DFT results

Crystal, Symmetry, Functional, Result
orthorhombic Sc2TaRh3, Cmmm, r2SCAN, reflectance at a wavelength of 450 nm 37 %; reflectance at a wavelength of 550 nm 40 %; reflectance at a wavelength of 633 nm 50 %; reflectance at a wavelength of 650 nm 52 %
tetragonal CmIr3P, I4mm, r2SCAN, Drude plasma frequency 3.45 eV; Fermi velocity v_F (rms) 3.77 ×10⁵ m/s; ρλ 16.9 ×10⁻¹⁶ Ω m²; minimum plasma frequency 2.70 eV; maximum Drude plasma frequency 3.77 eV; product of resistivity and electron mean free path along the most favourable axis 14.2 ×10⁻¹⁶ Ω m²